## wurtzite GaN, V$_\text{Ga}$ center, charge 0, spin 3/2, about C3v symmetry, nucleus: Ga with 4 N at 1.92 to 1.95 Å, 1.92 Å from the atom with the most spin, mean of 3 alike
DD-PBE0 on HSE06 geometries results
remark: the isotropic part lacks core polarization
isotropic hf interaction constant a of ⁶⁹Ga: -28.3 MHz
anisotropic part (A∥ − a$_{iso}$)/2 of the ⁶⁹Ga hyperfine interaction: 1.01 MHz